First-principles data

InAl4P5 (space group Pna21)
functional: r²SCAN
electronic contribution to the dielectric constant from r2SCAN: 7.77

lutetium tellurate (space group No. 136)
functional: r²SCAN
electronic contribution to the dielectric constant from r2SCAN: 3.84

Cs2ThCl6 (space group P-3m1)
functional: r²SCAN
electronic contribution to the dielectric constant from r2SCAN: 2.83

Cs₂RbCl₃ (space group No. 164)
functional: r²SCAN
electronic contribution to the dielectric constant from r2SCAN: 2.71